Computed values

Crystal	Space group	Case	Functional	Remark	Result	experimental value
hafnium tin oxide (Hf$_{3}$SnO$_{8}$)	Fmm2, orthorhombic	-	DFT-PBEsol	-	hole conductivity effective mass (directional harmonic mean) 1.440 m₀	-
W$_{2}$SSe$_{3}$	P$\bar{3}$m1, trigonal	P$\bar{3}$m1 ordered phase, 20% dissimilar pairs	HSE06@PBE	-	computed energy band gap 1.07 eV	-
rubidium calcium cadmium chloride (Rb$_{4}$Ca$_{3}$CdCl$_{12}$)	Im$\bar{3}$m, cubic	-	DFT (LDA)	-	mean atomic volume 27.9 Å3/atom	-
Mo$_{2}$SeTe$_{3}$	-	atomically thin sheet, uniaxially strained in-plane by +0.5%, normal to a shortest lattice vector	DFT-HSE06	doubtful	electron affinity 3.42 eV	-
palladium selenide (Pd$_{7}$Se$_{2}$)	P2$_{1}$/c, monoclinic	-3.6% (010) biaxial strain	DFT-PBEsol	-	maximum first-shell Se–neighbour separation r$_{max}$ 2.720 angstrom; out-of-plane strain normal to (010) 5.314 %	-
gallium aluminum nitride (GaAl$_{3}$N$_{4}$)	P$\bar{4}$3m, cubic	-3% (001) biaxial strain	MACE-MPA-0 (machine-learned potential)	-	mean atomic volume 10.6 Å3/atom	-
ReMoS$_{2}$Te$_{2}$	P3m1, trigonal	+1.5% (0001) biaxial strain	PBE+D3(BJ)	-	mean atomic volume 20.6 Å3/atom	-
orthorhombic H₂HgSnO₄	Pmc2₁	(001) plane strained biaxially by -1%	SevenNet-0 (machine-learned potential)	-	mean atomic volume 11.4 Å3/atom	-
LaAlPb	I41md	-	PET-MAD-S 1.6 (machine-learned potential)	-	enthalpy of formation -0.51 eV per atom	-
zirconium titanium nitride (Zr$_{3}$Ti$_{4}$N$_{7}$)	C2/m, monoclinic	-	DFT-PBEsol	-	d$_{min}$(N–first shell) 2.110 angstrom; maximum first-shell N–neighbour separation r$_{max}$ 2.290 angstrom	-
strontium titanium oxide (SrTiO$_{3}$)	Pm$\bar{3}$m, cubic	lattice fixed to that of SrMnO$_{3}$	RPBE	-	bulk modulus 209 GPa	unstrained SrTiO3 (cubic, Pm-3m): bulk modulus = 183 GPa (polycrystal, 293 K)
tungsten molybdenum telluride (WMoTe$_{4}$)	-	atomically thin sheet	HSE06@PBE	-	computed energy band gap 1.69 eV	-
SnSi$_{4}$C$_{5}$	P3m1, trigonal	-0.75% (0001) biaxial strain	GFN1-xTB (tight binding)	-	strain energy E$_{s}$ 2.054 meV/atom; average in-plane stress (tensile positive) -3.798 GPa	-
titanium iridium palladium silicide (TiIrPd$_{2}$Si$_{4}$)	Pm, monoclinic	-	DFT-PBEsol	-	mean atomic volume 14.1 Å3/atom	-
BaSrHf₂O₆ (barium strontium hafnium oxide)	P4/mmm	-	DFT-PBEsol	-	mean atomic volume 14.1 Å3/atom	-
intermetallic FeCo$_{7}$	P4/mmm, tetragonal	uniaxial strain ∥ [100]: -1.5%	DFT-r2SCAN	-	electronic density of states near the Fermi level (within about 0.2 eV) 0.678 states/eV per atom; spin polarization ratio near the Fermi energy -64.08 %; largest on-site spin moment 2.813 μ_B	-